the gas-phase reaction AlH3(NMe3) → AlH(NMe3) + H2 was studied in r²SCAN-D4//PBE0-D3(BJ) (remark: not checked against measurements), where its reaction enthalpy at 298 K equals 198.8 kJ/mol.

Within LAK on r²SCAN geometries, an O atom (bonded to 2 In and 2 Zn; 3.48 Å from the defect) at interstitial H (charge -1; as H on metal; nearest metals Zn at 1.8 Å, In at 1.9 Å, Zn at 2.5 Å, In at 3.4 Å and Zn at 3.5 Å) in a-InGaZnO4 model prepared by cooling at 3 K/ps (remark: such values missed their lab check; a learned potential made the glass; usually not the lowest form at this charge; includes a lasting rearrangement of the glass) is found to have a quadrupole coupling C_Q of ¹⁷O of 1.55 MHz.

Within r²SCAN+rVV10, a slab model of the orthorhombic Pca21 HfO2 (011) surface (free-standing, 8 cation layers) (polar axis c, with 1 × (O added as a peroxide) on each face per 37 Å² cell) (remark: not checked against measurements; it may have no barrier to the lower form; only metastable) is found to have a mean bond length in cation layer 7 (counted from the polarization's positive face) of 2.128 Å and a mean bond length in cation layer 8 (counted from the polarization's positive face) of 2.087 Å.

The reaction Si-O + NH3 → Si-NH2 + H-O of one molecule with one Si-O bond in amorphous SiO2 of ordinary density, built by bond switching (at one 1.64 Å bond picked for a low product, with the attacked Si bonded to 4 O, and the leaving O to 2 Si at an angle of 143° to the bond) was studied in transition-state theory on r²SCAN+rVV10 (remark: not checked against measurements; the glass is a bond-switching model; rough, as the saddle's unstable mode wasn't resolved; no tunnelling or back reaction), where its log10 of the prefactor in s⁻¹ (including the zero-point term, 900 °C) equals 10.0.

Within transition-state theory on rev-vdW-DF2//r²SCAN+rVV10, the reaction [C2H5O]* + HfCp(NMe2)3 → NMe2* + [C2H5O]Hf(C5H5)(NMe2)2 (HfCp(NMe2)3 = (cyclopentadienyl)tris(dimethylamido)hafnium) at a full inhibitor layer of ethanol (bound by EtOH → C2H5O* + ½ H2; 5.7 per nm²), less one molecule per cell, on bare Ru(0001) surface (1.57 nm² cell, gas at 10 Pa) (remark: not checked against measurements; from a constrained structure, not a true saddle; the products lie above the transition state; with estimated vibrations) is found to have a Arrhenius activation energy of the reaction from the adsorbed state (250 °C) of 0.92 eV, a log10 of the rate constant of the reaction from the adsorbed state in s⁻¹ (250 °C) of -0.5, a log10 of the reverse rate constant in s⁻¹ (250 °C) of 5.9 and a log10 of the reaction probability per collision (250 °C) of -15.0.

Within DFT-PBEsol, interstitial Sb in hexagonal La2O3 (P-3m1) (in the lowest form on its migration path) (remark: not checked against measurements) is found to have a lowest principal value of the elastic dipole (positive if it expands the crystal) (charge -1, Fermi level at the valence band top) of 20.7 eV, a middle principal value of the elastic dipole (positive if it expands the crystal) (charge -1, Fermi level at the valence band top) of 23.8 eV and a highest principal value of the elastic dipole (positive if it expands the crystal) (charge -1, Fermi level at the valence band top) of 47.0 eV.

Within DFT-r2SCAN, an O vacancy with added 2 F near the interface of SiO2 on the polar faces of 4H-SiC (0.9 Å into the amorphous SiO2 from interface 1, the Si face, (0001), of 4H-SiC against SiO2) (remark: one site in one model; not checked against measurements) is found to have a binding energy (positive if bound) relative to 2 free F atoms (charge 0 before and after) of 9.60 eV, a binding energy (positive if bound) relative to 2 free F atoms (Fermi level at the VBM of 4H-SiC) of 9.60 eV, a binding energy (positive if bound) relative to 2 free F atoms (Fermi level at mid-gap of 4H-SiC) of 9.60 eV and a binding energy (positive if bound) relative to 2 free F atoms (Fermi level at the CBM of 4H-SiC) of 9.60 eV.

Within DFT-HSE06, Te-doped monoclinic HfO2 (P21/c) with 6.25% of cation sites substituted (stress-free, one quasi-random Hf30Te2O64 cell) (remark: not checked against measurements) is found to have a mean optical permittivity of 4.36.

Within r²SCAN+rVV10, a 1T-HfS2-monolayer-supported Ag3 cluster (lowest form found, unreacted with the surface) (remark: this method missed its lab check) is found to have a binding energy per atom against isolated adatoms (positive if bound) of 0.40 eV, an energy to detach one atom as an isolated adatom of 1.23 eV, an energy per atom relative to the bulk metal of 1.29 eV and a binding energy per atom against free atoms (positive if bound) of 1.88 eV.

Within transition-state theory with Eckart tunneling on ωB97M-V//ωB97X-D3(BJ), the gas-phase reaction SiH(CH3)3 + CH3OH → SiH(CH3)2(OCH3) + CH4 (remark: this method missed its lab check on rates) is found to have a log10 of the rate constant in cm³ molecule⁻¹ s⁻¹ (100 °C, high-pressure limit) of -38.1, a log10 of the rate constant in cm³ molecule⁻¹ s⁻¹ (200 °C, high-pressure limit) of -33.1, a log10 of the rate constant in cm³ molecule⁻¹ s⁻¹ (300 °C, high-pressure limit) of -29.8 and a log10 of the rate constant in cm³ molecule⁻¹ s⁻¹ (400 °C, high-pressure limit) of -27.4.

Within ωB97X-D3(BJ), the product complex of the gas-phase silylation Ru(MeCp)2 + SiH4 → Ru(MeCp)(SiH3) + MeCpH (singlet; MeCpH: 1-methylcyclopentadiene) is found to have an entropy at 298 K and 1 bar relative to the separated reactants of -150.3 J/(mol K), a C-Si distance (additional bond between the two reactants) of 2.92 Å, a C-Si Mayer bond order (additional bond between the two reactants) of 0.13 and a total Hirshfeld charge on the first reactant's atoms of 0.16 e.

the product complex (PC) of CH3CH2OH(g) + Si(O)(OSiH3)3(g) → CH3CHOH(g) + Si(OH)(OSiH3)3(g) (doublet; second reactant: a molecular model of a non-bridging oxygen, which is an Si-O radical; surface modeled: silica) was studied in r²SCAN-D4//ωB97X-D3(BJ) (remark: not checked against measurements), where its enthalpy at 298 K relative to the separated reactants equals -154.2 kJ/mol.

The reaction O-H* + Sn(NMe2)4 → O-Sn(NMe2)3* + HNMe2 (first ligand exchange) on hydroxylated In2O3 (bixbyite) (111), 3.4 bridging OH/nm^2 (1.78 nm² cell) was studied in r²SCAN+rVV10, where its H-N distance at the transition state (a bond that the reaction forms) equals 1.35 Å, its Sn-O distance at the transition state (a bond that the reaction forms) equals 2.05 Å, its O-H distance at the transition state (a bond that the reaction breaks) equals 1.16 Å, its Sn-N distance at the transition state (a bond that the reaction breaks) equals 2.32 Å and its lower bound on the transition state's imaginary frequency equals 821 cm-1.

An In atom (with a share of the trapped electrons; neighbours O at 2.14, 2.20, 2.31, 2.52 and 2.54 Å; nearest metal In at 3.04 Å; 2.67 Å from the defect) at interstitial H (charge -1; as a hydroxyl; nearest metals In at 2.4 Å, Ga at 2.5 Å, In at 2.5 Å, In at 2.7 Å and Ga at 3.0 Å) in amorphous indium gallium oxide with an atomic In:Ga ratio of 1:1 was studied in DFT-r2SCAN (remark: such values missed their lab check, which had only other elements; a learned potential made the glass; metals trap two of the electrons, and in HSE06 such forms are almost never as stable as charge +1; includes a lasting rearrangement of the glass; the sign means little, as η is near 1), where its quadrupole coupling C_Q of ¹¹⁵In equals 289 MHz and its field-gradient asymmetry η equals 1.

Within B2GP-PLYP-D3(BJ)//ωB97X-D3(BJ), the splitting of a free FeCl(CO)3 molecule into neutral Fe(CO)3 and Cl fragments (remark: not checked against measurements; a ground state's spin is unsure; spin-contaminated) is found to have a bond dissociation energy at 0 K of 3.55 eV.

Within scalar-relativistic CCSD(T), an isolated pair of neutral F and Ga atoms (lowest electronic state found, relative to the separate atoms) (remark: not checked against measurements) is found to have an interaction energy (0.15 Å apart) of 9413.5 eV, an interaction energy (0.2 Å apart) of 5361.8 eV, an interaction energy (0.25 Å apart) of 3397.2 eV, an interaction energy (0.3 Å apart) of 2281.0 eV, an interaction energy (0.35 Å apart) of 1534.7 eV and an interaction energy (0.4 Å apart) of 1057.8 eV.

Within DFT-r2SCAN, an O atom (bonded to 3 Ga; 3.00 Å from the defect) at an O vacancy (charge +2; the missing O was bonded to 3 Ga; nearest metals Ga at 2.4 Å, Ga at 2.4 Å, Ga at 3.0 Å, Ga at 3.2 Å and Ga at 3.5 Å) in amorphous Ga2O3 (remark: such values missed their lab check; a learned potential made the glass; includes a lasting rearrangement of the glass) is found to have a quadrupole coupling C_Q of ¹⁷O of 4.74 MHz and a field-gradient asymmetry η of 0.39.

gaseous MoCl3(PMe3)2⁺ (triplet, cation of: trichlorobis(trimethylphosphine)molybdenum) was studied in ωB97X-D3(BJ), where its Mo-Cl distance (center to ligand) equals 2.232 Å, its Mo-P distance (center to ligand) equals 2.526 Å, its Cl-Mo-Cl angle equals 120 degrees, its Cl-Mo-P angle equals 90 degrees and its P-Mo-P angle equals 180 degrees.

Within DFT-r2SCAN, wurtzite AlN with Hf on 2.08% of the cation sites and C on 2.08% of the anion sites (stress-free, one quasi-random Al47HfCN47 cell) (remark: the same calculation in r2SCAN+rVV10 missed its lab check) is found to have an optical permittivity perpendicular to c of 4.29 and an optical permittivity along c of 4.52.

The C(Si)–F(i) complex in diamond cubic Si (Fd-3m, no. 227) (charge -1, Cs but nearly C2v symmetry, atom: the defect's F, with 2 Si as neighbours) was studied in DFT-r2SCAN, where its on-site force constant (stiffest axis, with all other atoms held) equals 7.69 eV/Å², its on-site force constant (middle axis, with all other atoms held) equals 4.52 eV/Å² and its on-site force constant (softest axis, with all other atoms held) equals 4.40 eV/Å².

a supported Ir_4 cluster on NH2- and NH-covered β-Si3N4(10-10) (4.5 and 4.5 per nm², respectively) (lowest flat-lying form) was studied in r²SCAN+rVV10 (remark: a lower flat form between the capping groups may have been missed), where its shortest Ir-Ir distance within the cluster equals 2.41 Å, its shortest distance to a surface N atom equals 2.21 Å, its net Bader charge on the cluster equals -0.39 e, its net Hirshfeld spin moment on the cluster equals 3.9 μB and its adhesion energy against the free cluster frozen in this shape (positive if bound) equals 5.36 eV.

heavily Hf-doped ZnO (P6₃mc) at a doping level of 5.9×10²⁰ cm⁻³ (1.39% of Zn replaced) (periodic array of neutral dopants, at the undoped r2SCAN lattice, no spin-orbit coupling) was studied in LAK on r²SCAN geometries (remark: not checked against measurements), where its Fermi level above the conduction band edge equals 1.175 eV.

the gas-phase ion-pair formation e⁻ + SiEtF → SiF⁻ + C2H5⁺ + e⁻ was studied in ωB97M-V//ωB97X-D3(BJ) (remark: not checked against measurements), where its thermochemical threshold energy at 0 K equals 10.33 eV.

V_O–S complex near the a-SiO2/a-InGaZnO4 interface, model 2 (1.7 Å into the amorphous SiO2 from interface 1) was studied in DFT-HSE06 (remark: one site in one model; a nearby site is lower; a lower state of another sort isn't counted; includes a wider rearrangement of the stack; not checked against measurements), where its binding energy (positive if bound) relative to a free S atom (charge +1 before and after) equals 4.16 eV.